compound  space group  system  theory  remark  weak-field ordinary Hall coefficient at 295 K with the magnetic field along the a axis [×10⁻¹⁰ m³/C]  ordinary weak-field Hall coefficient at 295 K with the field along the c axis (negative for electron-like carriers) [×10⁻¹⁰ m³/C]  direction-averaged ordinary low-field Hall coefficient R_H at 295 K (negative for electrons) [×10⁻¹⁰ m³/C]
CaCu9Cd2  P4/mbm  r2SCAN structure  PBEsol + Boltzmann transport with a constant mean free path  the same calculation in r2SCAN missed its lab check  -0.619  -1.84  -1.03